Formula	Space group	Theory	Formation enthalpy [eV per atom]
HgP4	#14	GGA-PBEsol	0.03